Sn$_{2}$N$_{2}$BrI [Pmm2, #25] | DFT-LDA | effective mass of electrons: 0.13 mₑ
Cs$_{2}$SnPbSe$_{6}$ [P1, #1], +2% (001) biaxial strain | HSE (remark: doubtful: it relaxed to a cell whose proportions differ from the given one's by over 8%) | effective mass of electrons: 0.78 mₑ
gamma-TeO2 [P212121], -1% uniaxial strain along [001] | rVV10 (remark: doubtful: it relaxed to a cell whose proportions differ from the given one's by over 8%) | effective mass of electrons: 0.65 mₑ
BaSrPt$_{2}$O$_{6}$ [P3m1, #156] | r²SCAN | effective mass of electrons: 2.50 mₑ
6H-SiC [P63mc], +1.8% shear strain between [11-20] and [1-100] | GGA-PBEsol | effective mass of electrons: 0.46 mₑ; vs lab value: unstrained SiC (6H, P63mc): electron mass 0.61 m_e
Ba$_{2}$Cu$_{2}$Cd$_{2}$Te$_{5}$ [P1, #1], under an applied pressure of 1 GPa | HSE | effective mass of electrons: 0.35 mₑ
CaZn$_{2}$O$_{3}$ [P3m1, #156], under an applied pressure of 12 GPa | GGA-PBEsol | effective mass of electrons: 0.24 mₑ
SrMg2Bi2O8 [R-3] | AM05 | effective mass of electrons: 0.30 mₑ
C$_{14}$H$_{8}$Hg$_{2}$I$_{4}$S$_{6}$ [P$\bar{1}$, #2], +2.25% biaxial (001) strain at constant perpendicular cell length | rVV10 | effective mass of electrons: 2.18 mₑ
HSbS2 [C2/m] | SCAN+rVV10 | effective mass of electrons: 0.40 mₑ
Sr$_{4}$Zr$_{3}$HfO$_{12}$ [P4/mmm, #123], under an applied pressure of 2 GPa | GGA-PBEsol | effective mass of electrons: 0.49 mₑ
Pb$_{7}$Se$_{3}$Te$_{4}$ [R$\bar{3}$m, #166], +1.6% strain along [0001], no Poisson relaxation | GGA-PBEsol | effective mass of electrons: 0.12 mₑ
Hg$_{3}$Bi$_{2}$S$_{2}$Cl$_{8}$ [C2/m, #12], -0.8% (100) biaxial strain | rev-vdW-DF2 | effective mass of electrons: 1.65 mₑ
Ge$_{3}$AsO$_{4}$F$_{3}$ [P1, #1] | GGA-PBEsol (remark: doubtful) | effective mass of electrons: 1.43 mₑ
TiSi$_{2}$O$_{6}$ [C2, #5], shear strain of +5.4% between the [001] and [010] directions | GGA-PBEsol (remark: doubtful) | effective mass of electrons: 6.09 mₑ
CsBiTe2 [R3m] | TASK | effective mass of electrons: 0.22 mₑ